Computed values

Calculations on a (100)-oriented Fe2PdNi surface (space group I4/mmm) (7.2 Å slab) with HSEsol (remark: doubtful: the cells may be in different spin or electronic states, so their differences needn't come from the stated change) yield a workfunction of 4.35 eV.